Pb3SiC2, neutral Si vacancy in a sheet, 24-atom cell
functional: DFT-PBE
remark: doubtful
work function: 4.51 eV

fluorite-type CoSi2(1 1 1) slab, film thickness 15.3 Å
functional: DFT-PBEsol
work function: 5.15 eV
lab value: CoSi2 (Fm-3m): work function 4.62 eV (polycrystal)

Ti3CrCN3 in Cm, (010) surface, 7.5 Å film
functional: DFT-PBEsol
work function: 3.70 eV

HfNi2Si2(1 0 0) slab in I4/mmm, film thickness 7.4 Å
functional: DFT-PBEsol
work function: 4.76 eV